Calculations on GaAl2As3 in P3m1 with GGA-PBEsol yield a lowest zone-centre optic mode frequency (negative when imaginary) of 60.31 cm-1, a mean phonon thermal conductivity κ$_{ph}$ at a temperature of 300 K of 38.09 W/m·K, a 300 K lattice thermal conductivity (LTC) transverse to the c axis of 40.47 W/m·K, a c-axis component of the lattice thermal conductivity tensor at 300 K of 33.33 W/m·K and a lattice thermal conductivity (κ$_{xx}$ + κ$_{yy}$ + κ$_{zz}$)/3 at 300 K with one isotope per element of 38.42 W/m·K.